Relaxed structures from a DFT study of Ag on Si's site at the Lomer edge dislocation in Si (Fd-3m)

They can include metastable forms and reference structures, such as a clean host or a free molecule. Learned potentials proposed many of the starting structures, and made any amorphous part.

The defect in the dipole's cell (AgSi559, charge +1), relaxed in r2SCAN:
560
Lattice="19.118 -19.3038 -1.9265 19.1181 19.3038 1.9234 0 0 15.3992" pbc="T T T"
Si 19.205 -17.248 -0.002
Si 21.219 -15.864 -0.002
Si 17.397 -15.839 -0.002
Si 15.903 -11.673 -0.002
Si 19.635 -11.735 -0.002
Si 23.473 -11.73 -0.003
Si 12.138 -11.551 -0.002
Si 25.453 -10.367 -0.002
Si 10.201 -10.294 -0.002
Si 14.062 -10.284 -0.002
Si 17.792 -10.311 -0.002
Si 21.557 -10.34 -0.003
Si 8.275 -6.478 0
Si 12.122 -6.468 -0.002
Si 15.841 -6.287 -0.002
Si 19.546 -6.18 -0.003
Si 23.417 -6.164 -0.003
Si 27.377 -6.05 -0.003
Si 31.287 -6.036 -0.002
Si 10.196 -5.241 0
Si 6.493 -5.028 0
Si 13.905 -5.014 -0.001
Si 17.6 -4.789 -0.002
Si 21.415 -4.798 -0.003
Si 25.326 -4.759 -0.003
Si 33.348 -4.74 -0.002
Si 29.331 -4.575 -0.003
Si 9.001 -1.247 -0.001
Si 11.382 -1.246 0
Si 5.413 -0.768 0
Si 22.851 -0.815 -0.009
Si 1.546 -0.711 0
Si 14.962 -0.748 -0.001
Si 35.915 -0.666 -0.003
Si 18.819 -0.576 0.012
Si 26.735 -0.567 -0.004
Si 31.978 -0.544 -0.003
Si 18.855 -18.591 1.923
Si 17.586 -14.482 1.923
Si 21.398 -14.494 1.923
Si 19.537 -13.102 1.923
Si 23.397 -13.132 1.922
Si 15.836 -12.985 1.924
Si 10.201 -9.013 1.923
Si 14.063 -8.997 1.922
Si 17.793 -8.974 1.922
Si 21.56 -8.948 1.922
Si 25.458 -8.933 1.923
Si 29.322 -8.93 1.924
Si 8.264 -7.755 1.925
Si 12.133 -7.744 1.923
Si 15.908 -7.606 1.92
Si 19.637 -7.551 1.921
Si 23.48 -7.566 1.922
Si 27.39 -7.49 1.925
Si 10.196 -3.996 1.925
Si 6.585 -3.727 1.925
Si 13.813 -3.712 1.922
Si 17.417 -3.397 1.895
Si 21.261 -3.418 1.916
Si 25.234 -3.391 1.944
Si 33.477 -3.342 1.923
Si 29.341 -3.117 1.927
Si 8.507 -2.482 1.924
Si 11.884 -2.477 1.926
Si 4.99 -2.102 1.925
Si 15.404 -2.077 1.921
Si 23.168 -2.085 1.927
Si 19.261 -1.983 1.908
Si 35.579 -2.019 1.922
Si 27.103 -1.912 1.926
Si 31.584 -1.894 1.923
Si 7.934 1.895 1.924
Si 12.425 1.9 1.927
Si 3.94 2.021 1.925
Si 16.401 2.048 1.939
Si 24.121 2.048 1.894
Si 34.529 2.102 1.921
Si 27.632 2.468 1.916
Si 31.016 2.487 1.925
Si 10.18 3.115 1.925
Si 6.042 3.345 1.924
Si 14.307 3.359 1.93
Si 22.098 3.374 1.864
Si 18.21 3.501 1.941
Si 25.697 3.699 1.915
Si 32.937 3.73 1.924
Si 29.317 3.991 1.921
Si 8.259 7.485 1.924
Si 12.127 7.486 1.925
Si 16.026 7.584 1.927
Si 19.878 7.563 1.923
Si 23.612 7.613 1.921
Si 27.387 7.742 1.921
Si 10.195 8.928 1.924
Si 14.05 8.944 1.925
Si 17.953 8.957 1.925
Si 21.726 8.979 1.923
Si 25.46 9 1.923
Si 23.684 12.988 1.923
Si 16.119 13.136 1.924
Si 19.981 13.106 1.924
Si 18.119 14.496 1.924
Si 21.932 14.484 1.924
Si 20.159 2.118 1.951
Si 19.204 -17.248 3.848
Si 21.219 -15.864 3.848
Si 17.397 -15.838 3.848
Si 15.903 -11.672 3.848
Si 19.634 -11.734 3.847
Si 23.472 -11.73 3.847
Si 12.136 -11.551 3.847
Si 25.452 -10.367 3.848
Si 10.199 -10.295 3.847
Si 14.061 -10.284 3.846
Si 17.792 -10.309 3.847
Si 21.556 -10.34 3.847
Si 12.122 -6.469 3.847
Si 15.846 -6.279 3.833
Si 19.542 -6.18 3.842
Si 23.414 -6.163 3.847
Si 31.287 -6.035 3.849
Si 13.905 -5.014 3.847
Si 17.607 -4.775 3.831
Si 21.41 -4.797 3.843
Si 33.347 -4.739 3.848
Si 9 -1.247 3.849
Si 5.412 -0.768 3.85
Si 1.545 -0.71 3.85
Si 22.751 -0.687 3.813
Si 35.912 -0.665 3.847
Si 26.689 -0.554 3.843
Si 31.973 -0.542 3.847
Si 7.544 0.544 3.849
Si 12.831 0.549 3.85
Si 3.606 0.668 3.85
Si 16.771 0.681 3.849
Si 20.661 0.695 3.81
Si 24.55 0.753 3.842
Si 34.106 0.769 3.847
Si 28.135 1.245 3.846
Si 30.517 1.248 3.846
Si 6.169 4.742 3.849
Si 21.901 4.769 3.824
Si 25.612 5.006 3.838
Si 33.027 5.03 3.848
Si 29.32 5.239 3.845
Si 8.228 6.038 3.85
Si 19.971 6.185 3.841
Si 23.669 6.27 3.824
Si 27.393 6.464 3.843
Si 31.241 6.476 3.845
Si 17.958 10.346 3.85
Si 21.725 10.314 3.848
Si 25.456 10.284 3.848
Si 16.041 11.734 3.85
Si 19.882 11.738 3.849
Si 23.616 11.675 3.848
Si 22.122 15.84 3.849
Si 18.3 15.867 3.849
Si 20.315 17.25 3.849
Si 8.273 -6.483 3.852
Si 27.379 -6.054 3.859
Si 10.195 -5.244 3.85
Si 6.493 -5.029 3.85
Si 25.329 -4.768 3.864
Si 29.33 -4.576 3.851
Si 11.381 -1.246 3.851
Si 14.967 -0.756 3.851
Si 18.837 -0.699 3.857
Si 10.186 4.575 3.851
Si 14.2 4.751 3.856
Si 18.075 4.845 3.876
Si 12.143 6.042 3.852
Si 16.08 6.192 3.859
Si 14.059 10.374 3.851
Si 12.136 11.823 3.85
Si 18.855 -18.592 5.773
Si 17.586 -14.481 5.773
Si 21.398 -14.493 5.773
Si 19.536 -13.101 5.773
Si 23.398 -13.132 5.772
Si 15.835 -12.985 5.773
Si 10.199 -9.015 5.772
Si 14.064 -8.992 5.767
Si 17.792 -8.971 5.77
Si 21.558 -8.948 5.771
Si 25.456 -8.933 5.773
Si 29.321 -8.931 5.777
Si 8.257 -7.766 5.774
Si 12.132 -7.744 5.772
Si 15.911 -7.598 5.764
Si 23.477 -7.565 5.772
Si 19.636 -7.548 5.77
Si 27.39 -7.492 5.78
Si 10.193 -3.996 5.774
Si 6.584 -3.727 5.774
Si 13.807 -3.717 5.774
Si 17.392 -3.446 5.771
Si 21.227 -3.431 5.769
Si 25.18 -3.345 5.769
Si 33.472 -3.341 5.772
Si 29.327 -3.112 5.772
Si 8.505 -2.481 5.774
Si 11.882 -2.479 5.775
Si 4.988 -2.102 5.775
Si 15.401 -2.09 5.773
Si 19.209 -2.049 5.778
Si 23.068 -2.018 5.764
Si 35.576 -2.019 5.772
Si 27.074 -1.897 5.772
Si 31.578 -1.892 5.772
Si 7.937 1.894 5.774
Si 12.439 1.897 5.776
Si 3.94 2.021 5.774
Si 16.438 2.026 5.777
Si 20.3 2.058 5.762
Si 24.119 2.085 5.767
Si 34.529 2.103 5.771
Si 27.635 2.478 5.771
Si 31.012 2.481 5.772
Si 10.187 3.112 5.775
Si 6.044 3.344 5.774
Si 14.332 3.346 5.775
Si 18.28 3.439 5.771
Si 22.125 3.437 5.764
Si 25.709 3.716 5.77
Si 32.933 3.727 5.772
Si 29.323 3.996 5.772
Si 8.258 7.485 5.775
Si 12.127 7.487 5.777
Si 16.025 7.584 5.783
Si 19.879 7.554 5.772
Si 23.599 7.59 5.761
Si 27.385 7.739 5.769
Si 10.195 8.928 5.777
Si 14.049 8.944 5.778
Si 17.955 8.952 5.773
Si 21.726 8.972 5.77
Si 25.45 8.985 5.764
Si 23.683 12.986 5.774
Si 16.119 13.136 5.775
Si 19.981 13.105 5.774
Si 18.119 14.496 5.774
Si 21.933 14.483 5.774
Si 19.204 -17.248 7.698
Si 21.219 -15.864 7.697
Si 17.397 -15.838 7.697
Si 15.903 -11.669 7.697
Si 19.633 -11.733 7.697
Si 23.471 -11.73 7.697
Si 12.141 -11.544 7.698
Si 25.451 -10.368 7.697
Si 10.201 -10.292 7.7
Si 14.067 -10.273 7.698
Si 17.791 -10.306 7.697
Si 21.555 -10.339 7.697
Si 8.271 -6.484 7.696
Si 12.118 -6.47 7.698
Si 15.834 -6.298 7.698
Si 19.539 -6.183 7.697
Si 23.407 -6.163 7.697
Si 27.362 -6.036 7.697
Si 31.282 -6.033 7.697
Si 10.192 -5.245 7.697
Si 6.492 -5.029 7.698
Si 13.902 -5.018 7.699
Si 17.587 -4.804 7.699
Si 21.407 -4.8 7.698
Si 25.3 -4.737 7.697
Si 33.344 -4.739 7.697
Si 29.323 -4.571 7.697
Si 9.001 -1.247 7.699
Si 11.382 -1.246 7.699
Si 5.412 -0.768 7.699
Si 14.972 -0.76 7.699
Si 1.544 -0.71 7.699
Si 18.848 -0.703 7.699
Si 22.735 -0.671 7.697
Si 35.911 -0.666 7.696
Si 26.68 -0.547 7.696
Si 31.972 -0.542 7.697
Si 7.545 0.543 7.699
Si 12.836 0.546 7.699
Si 3.606 0.668 7.699
Si 16.781 0.672 7.699
Si 20.664 0.7 7.698
Si 24.544 0.76 7.697
Si 34.105 0.77 7.696
Si 28.133 1.246 7.696
Si 30.515 1.248 7.697
Si 10.19 4.573 7.699
Si 6.17 4.742 7.699
Si 14.211 4.742 7.699
Si 18.105 4.809 7.698
Si 21.924 4.8 7.697
Si 25.617 5.015 7.696
Si 33.027 5.029 7.696
Si 29.325 5.242 7.697
Si 8.23 6.037 7.699
Si 12.151 6.036 7.698
Si 16.102 6.17 7.698
Si 19.978 6.185 7.698
Si 23.682 6.292 7.698
Si 27.399 6.468 7.697
Si 31.246 6.481 7.698
Si 17.96 10.343 7.699
Si 21.726 10.308 7.698
Si 25.446 10.267 7.697
Si 14.056 10.378 7.699
Si 16.042 11.733 7.699
Si 19.883 11.735 7.698
Si 23.615 11.67 7.698
Si 12.134 11.825 7.7
Si 22.121 15.84 7.698
Si 18.298 15.867 7.699
Si 20.313 17.25 7.698
Si 18.856 -18.592 9.623
Si 17.586 -14.481 9.622
Si 21.398 -14.493 9.622
Si 19.536 -13.101 9.622
Si 23.397 -13.132 9.622
Si 15.836 -12.983 9.621
Si 10.201 -9.012 9.625
Si 14.066 -8.991 9.629
Si 17.792 -8.971 9.625
Si 21.558 -8.948 9.623
Si 25.457 -8.933 9.621
Si 29.323 -8.933 9.616
Si 8.264 -7.755 9.624
Si 12.133 -7.742 9.625
Si 15.913 -7.597 9.633
Si 23.477 -7.565 9.622
Si 19.637 -7.548 9.624
Si 27.391 -7.493 9.614
Si 10.193 -3.998 9.622
Si 6.584 -3.727 9.623
Si 13.808 -3.717 9.624
Si 17.394 -3.444 9.626
Si 21.228 -3.43 9.626
Si 25.181 -3.345 9.624
Si 33.473 -3.341 9.622
Si 29.328 -3.112 9.621
Si 8.505 -2.481 9.623
Si 11.881 -2.481 9.623
Si 4.989 -2.102 9.624
Si 15.402 -2.09 9.624
Si 19.211 -2.047 9.624
Si 23.069 -2.018 9.63
Si 35.577 -2.019 9.621
Si 27.075 -1.897 9.621
Si 31.579 -1.893 9.621
Si 7.937 1.894 9.623
Si 12.44 1.897 9.623
Si 3.94 2.021 9.624
Si 16.44 2.027 9.621
Si 20.303 2.059 9.63
Si 24.12 2.086 9.627
Si 34.53 2.103 9.621
Si 27.636 2.478 9.622
Si 31.012 2.481 9.622
Si 10.187 3.112 9.623
Si 6.044 3.344 9.623
Si 14.334 3.346 9.623
Si 18.283 3.44 9.625
Si 22.128 3.439 9.633
Si 25.71 3.716 9.623
Si 32.934 3.728 9.621
Si 29.323 3.995 9.622
Si 8.258 7.484 9.623
Si 12.13 7.483 9.621
Si 16.026 7.583 9.615
Si 19.88 7.554 9.624
Si 23.602 7.592 9.633
Si 27.386 7.74 9.624
Si 10.198 8.921 9.622
Si 14.051 8.942 9.619
Si 17.956 8.952 9.624
Si 21.727 8.973 9.626
Si 25.453 8.987 9.631
Si 23.683 12.986 9.622
Si 16.117 13.137 9.623
Si 19.98 13.105 9.622
Si 18.118 14.496 9.623
Si 21.932 14.483 9.622
Si 19.205 -17.248 11.547
Si 21.219 -15.864 11.547
Si 17.397 -15.839 11.547
Si 15.903 -11.672 11.548
Si 19.634 -11.734 11.547
Si 23.473 -11.73 11.546
Si 12.137 -11.55 11.548
Si 25.452 -10.367 11.546
Si 10.2 -10.293 11.549
Si 14.061 -10.283 11.549
Si 17.792 -10.31 11.548
Si 21.557 -10.34 11.547
Si 8.276 -6.478 11.549
Si 23.414 -6.163 11.547
Si 27.38 -6.055 11.534
Si 31.288 -6.037 11.544
Si 10.197 -5.241 11.549
Si 6.494 -5.028 11.549
Si 25.33 -4.769 11.528
Si 33.347 -4.74 11.546
Si 29.331 -4.578 11.542
Si 9.001 -1.247 11.548
Si 11.382 -1.247 11.548
Si 5.412 -0.769 11.549
Si 14.97 -0.755 11.547
Si 1.545 -0.711 11.549
Si 18.843 -0.693 11.544
Si 35.913 -0.666 11.546
Si 26.691 -0.554 11.55
Si 31.974 -0.543 11.546
Si 7.545 0.543 11.548
Si 12.833 0.548 11.548
Si 3.607 0.667 11.549
Si 34.106 0.769 11.546
Si 28.137 1.245 11.546
Si 30.519 1.248 11.547
Si 10.187 4.574 11.547
Si 6.169 4.742 11.548
Si 14.202 4.749 11.543
Si 18.077 4.844 11.521
Si 33.028 5.032 11.544
Si 29.322 5.241 11.547
Si 8.228 6.037 11.548
Si 12.145 6.039 11.546
Si 16.082 6.191 11.538
Si 27.395 6.466 11.55
Si 31.243 6.48 11.545
Si 17.959 10.346 11.547
Si 21.726 10.314 11.548
Si 25.457 10.284 11.548
Si 14.06 10.373 11.545
Si 16.041 11.734 11.547
Si 19.883 11.738 11.547
Si 23.616 11.675 11.547
Si 12.137 11.822 11.545
Si 22.121 15.84 11.547
Si 18.298 15.867 11.548
Si 20.314 17.249 11.547
Si 12.124 -6.467 11.55
Si 15.85 -6.276 11.564
Si 19.543 -6.179 11.552
Si 13.907 -5.013 11.552
Si 17.609 -4.772 11.567
Si 21.41 -4.796 11.552
Si 22.753 -0.685 11.579
Si 16.775 0.682 11.55
Si 20.667 0.703 11.587
Si 24.553 0.753 11.551
Si 21.906 4.774 11.569
Si 25.614 5.007 11.554
Si 19.973 6.186 11.555
Si 23.673 6.275 11.57
Si 25.237 -3.393 13.447
Si 20.179 2.128 13.441
Si 18.857 -18.592 13.473
Si 17.586 -14.482 13.472
Si 21.399 -14.494 13.472
Si 19.537 -13.102 13.472
Si 23.397 -13.132 13.472
Si 15.836 -12.986 13.472
Si 10.201 -9.012 13.474
Si 14.063 -8.997 13.473
Si 17.793 -8.973 13.473
Si 21.56 -8.948 13.472
Si 25.458 -8.933 13.471
Si 29.322 -8.931 13.47
Si 8.264 -7.754 13.474
Si 12.133 -7.743 13.474
Si 15.908 -7.606 13.476
Si 19.637 -7.551 13.474
Si 23.481 -7.566 13.472
Si 27.39 -7.49 13.469
Si 10.199 -3.994 13.474
Si 6.586 -3.726 13.474
Si 13.816 -3.711 13.475
Si 17.424 -3.39 13.504
Si 21.262 -3.416 13.479
Si 33.477 -3.342 13.471
Si 29.342 -3.118 13.466
Si 8.508 -2.481 13.473
Si 11.887 -2.476 13.474
Si 4.99 -2.102 13.474
Si 15.407 -2.076 13.478
Si 23.172 -2.088 13.462
Si 19.267 -1.972 13.499
Si 35.579 -2.02 13.471
Si 27.105 -1.913 13.466
Si 31.585 -1.895 13.471
Si 7.935 1.894 13.473
Si 12.427 1.899 13.471
Si 3.94 2.021 13.474
Si 16.408 2.048 13.462
Si 24.125 2.051 13.497
Si 34.53 2.103 13.471
Si 27.636 2.47 13.476
Si 31.018 2.487 13.468
Si 10.181 3.114 13.473
Si 6.043 3.344 13.473
Si 14.312 3.357 13.47
Si 22.111 3.385 13.528
Si 18.221 3.499 13.455
Si 25.701 3.701 13.477
Si 32.938 3.731 13.468
Si 29.32 3.993 13.471
Si 8.258 7.484 13.472
Si 12.128 7.486 13.471
Si 16.026 7.584 13.469
Si 19.878 7.563 13.473
Si 23.612 7.613 13.476
Si 27.387 7.742 13.473
Si 10.195 8.927 13.471
Si 14.05 8.944 13.471
Si 17.953 8.957 13.472
Si 21.726 8.979 13.474
Si 25.459 8.999 13.473
Si 23.684 12.989 13.472
Si 16.119 13.136 13.473
Si 19.981 13.106 13.473
Si 18.119 14.496 13.473
Si 21.933 14.484 13.473
Si 7.545 0.543 15.399
Si 12.825 0.556 15.399
Si 3.607 0.667 15.399
Si 16.748 0.723 15.401
Ag 20.898 0.702 15.405
Si 24.595 0.684 15.395
Si 34.109 0.768 15.396
Si 28.162 1.237 15.395
Si 30.536 1.256 15.396
Si 10.186 4.575 15.398
Si 6.169 4.742 15.398
Si 14.201 4.751 15.398
Si 18.079 4.846 15.396
Si 21.923 4.813 15.398
Si 25.615 5.011 15.396
Si 33.027 5.029 15.396
Si 29.323 5.239 15.396
Si 8.228 6.038 15.398
Si 12.144 6.042 15.398
Si 16.083 6.191 15.398
Si 19.97 6.196 15.398
Si 23.687 6.297 15.399
Si 27.397 6.465 15.397
Si 31.243 6.477 15.396
Si 17.958 10.347 15.398
Si 21.726 10.316 15.398
Si 25.457 10.285 15.398
Si 14.059 10.375 15.398
Si 16.041 11.735 15.398
Si 19.882 11.739 15.398
Si 23.616 11.676 15.398
Si 12.136 11.823 15.397
Si 22.123 15.84 15.398
Si 18.3 15.867 15.398
Si 20.315 17.25 15.398
